Computed values

r²SCAN run on Rb2MgClBr3 in Immm, orthorhombic, (100)-oriented surface, 7.5 Å film finished: electron affinity (EA) = 1.61 eV
HSE06 run on BaPbF6 in R-3, rhombohedral, (11-20)-oriented surface, 7.4 Å film finished: electron affinity (EA) = 5.19 eV
HSE06+D3 run on InGa3Se4 in P2/m, monoclinic, 2D slab, 2 layers finished: electron affinity (EA) = 3.80 eV
HISS+SOC run on Hf2RuPdBi2 in I-42d, (010) surface, 4.5 Å film finished: electron affinity (EA) = 3.60 eV